Calculated properties

Q: What does HSE give for the point defect C_O in B1 MgO (charge-neutral, N↑ − N↓ = 2)?
A: The C self-force constant along the softest principal axis is 13.4 eV/Å², the middle eigenvalue of the on-site force-constant matrix of C is 13.4 eV/Å² and the maximum principal value of the onsite force-constant tensor Φ_ii of the carbon atom is 15.9 eV/Å².

Q: What does r²SCAN give for the point defect C_i in zinc-blende BAs (q = +1, spin S = 1/2)?
A: The C self-force constant along the softest principal axis is 4.2 eV/Å², the middle eigenvalue of the on-site force-constant matrix of C is 26.3 eV/Å² and the maximum principal value of the onsite force-constant tensor Φ_ii of the carbon atom is 44.5 eV/Å².

Q: What does HSE give for the point defect C_O in bixbyite In2O3 (q = -1, spin S = 1/2)?
A: The C self-force constant along the softest principal axis is 8.3 eV/Å², the middle eigenvalue of the on-site force-constant matrix of C is 13.5 eV/Å² and the maximum principal value of the onsite force-constant tensor Φ_ii of the carbon atom is 22.6 eV/Å².

Task: estimate the GGA-PBEsol result for the point defect C_B in c-BP (charge-neutral, 1 unpaired spin) (remark: from a small supercell, whose images affect the defect strongly; sensitive to a small gap between the defect's levels).
Answer: isotropic on-site force constant of C 17.6 eV/Å²